| Compound | Case | Theory | Remark | Mean S-Sr ICOHP (added S bonded to 3 Sr and 1 Ti, with at least one of those over 0.6 Å above it) [eV] | Mean S-Sr bond order ICOBI (added S bonded to 3 Sr and 1 Ti, with at least one of those over 0.6 Å above it) | Mean S-Ti ICOHP (added S bonded to 3 Sr and 1 Ti, with at least one of those over 0.6 Å above it) [eV] | Mean S-Ti bond order ICOBI (added S bonded to 3 Sr and 1 Ti, with at least one of those over 0.6 Å above it) |
|---|---|---|---|---|---|---|---|
| initially bare tetragonal SrTiO3(001), SrO-ended, after replacing 14.9 O per nm² by S | 1.21 nm² cell | r2SCAN+rVV10 | a rebuilt layer, which a real surface needn't reach; from a provisional projection; the slab may be too thin | -0.93 | 0.14 | -4.18 | 1.01 |